crystal & method & valence offset (film less substrate) [eV] & conduction offset (film less substrate) [eV] \\
\hline
RuAs$_2$ (010)/AlP (110) heterointerface & r2SCAN+rVV10 with HSE06 band edges & 0.133 & -1.13 \\